Simulation summary

1. rutile germanium dioxide (space group #136), uniaxial strain ε = -1% along [001]: r²SCAN energy relative to the unstrained structure 1.441 meV/atom, σ_uniaxial (tensile > 0) -4.716 GPa